DFT results

TASK run on H_i near the a-HfO2/a-InGa3Zn2O8 interface, 0.2 Å into the amorphous InGa3Zn2O8 from interface 1, bonded to 1 O at charge +1, bonded to 1 Hf + 1 Zn at charge -1 (remark: one site in one model; one charge is only metastable; the same calculation in HSE06 missed its lab check) finished: +1/0 trap level above the valence band edge of amorphous InGa3Zn2O8 = 5.18 eV, +1/-1 trap level above the valence band edge of amorphous InGa3Zn2O8 = 3.29 eV
scalar-relativistic CCSD(T) run on isolated system of one neutral aluminum atom and one neutral argon atom, lowest electronic state found, head-on collision, by centre-of-mass energy (remark: not checked against measurements) finished: minimum interatomic separation R_min in a collision at 1 eV = 2.246 Å, minimum interatomic separation R_min in a collision at 3 eV = 1.876 Å, minimum interatomic separation R_min in a collision at 10 eV = 1.528 Å, minimum interatomic separation R_min in a collision at 30 eV = 1.243 Å, minimum interatomic separation R_min in a collision at 100 eV = 0.919 Å, minimum interatomic separation R_min in a collision at 300 eV = 0.636 Å